First-principles data

When P21/c HfO2 with 6.25% of the cations replaced by Er, charge-balanced by O vacancies at 1.56% site concentration (zero external stress, random alloy modelled by one Hf30Er2O63 SQS) is calculated with r²SCAN+rVV10 (remark: not checked against measurements), the Hill bulk modulus, B_H is 198 GPa and the isotropic aggregate shear modulus, (G_V + G_R)/2 is 98 GPa.